First-principles data

tetragonal BaTiO3 (space group P4mm), -4.5% uniaxial strain along [001] by PBE → mean transverse strain 1.019 %
MgZn5O6 (space group Cm), -1.2% biaxial strain in the (001) plane by PBE → hole mass (harmonic mean over directions) 0.579 m_e, energy relative to the unstrained cell 2.474 meV/atom, mean in-plane stress, positive in tension -2.550 GPa